| Crystal | Symmetry | System | Theory | Remark | Result | expt. |
|---|---|---|---|---|---|---|
| Pt4SiGe | Cmmm | neutral Ge vacancy, 24-atom cell | DFT (PBE) | - | density of states within about 0.4 eV of the Fermi level 0.349 states/eV per atom | - |
| YGa3N4 | P3m1 | Ge substituting for N (site 1 of 4), 6.25% Ge | DFT (PBE) | - | net spin moment of the cell 1.019 μB; largest spin moment on one atom 0.162 μB | - |
| TaVNbWO8 | Imm2 | (100) slab, 10.0 Å thick layer | WC | - | density of states within about 0.2 eV of the Fermi level 0.447 states/eV per atom | - |
| tetragonal copper(I) sulfide | - | - | DFT (r2SCAN) | - | theoretical smallest direct gap 1.129 eV | Cu2S (γ (chalcocite), P21/c): smallest direct gap = 1.7 eV (film, 300 K, transmission and reflection) |
| palladinite (palladium oxide) | - | O_i^0, supercell size: 32 atoms | DFT (r2SCAN) | doubtful: the moment doesn't fit the electron count, so bands are partly filled on this k-mesh | theoretical gap between filled and empty levels 0.000 eV | - |
| 2H-gallium arsenide | - | (11-20) slab, 8.1 Å thick layer | DFT (PBE) | - | electron affinity 3.81 eV | GaAs (F-43m): electron affinity = 4.07 eV (p-type) |
| SrAl2Si2 | P-3m1 | V_Al^0, 30-atom supercell, elemental reference states | PBE+D3(BJ) | doubtful: it includes the strain energy of another functional's geometry | formation energy 2.64 eV | - |
| CuNi | P4/mmm | (110) slab, 3.5 Å thick layer | DFT (PBEsol) | - | work function 4.96 eV | - |
| zinc-blende aluminum phosphide | F-43m | - | DFT (PBE) | - | formation energy -0.64 eV per atom | formation enthalpy = -167 kJ/mol (zinc blende, 298 K) |
| MnAlO3 | P-1 | Sn_Mn, 1/6 substitution | r2SCAN+rVV10 | - | net spin moment of the cell 5 μB; largest spin moment on one atom 3.925 μB | - |
| iron platinum | R-3m | (11-20) slab, 8.1 Å thick layer | DFT (PBEsol) | - | net magnetic moment 1.66 μB per atom | - |
| lithium gallate | I4_1/amd | (001) slab, 4.3 Å thick layer | hybrid DFT (HSE06) | - | electron affinity 4.29 eV | - |